First-principles data

hexagonal Nd3BeAlS7 in P63, P-on-S substitution by the study of a defect (r²SCAN, against HSE06's band edges) → E_form (mid-gap Fermi level, growth conditions favoring the defect) 0.81 eV